Computed values

We ran LDA on Sc6Ir3Ni2Pd [Cmmm, No. 65] (remark: doubtful: it includes the strain energy of another functional's geometry) and found that its mixing enthalpy with respect to P4/mmm Sc2IrPd and P4/mmm Sc2IrNi is 6.619 meV per atom.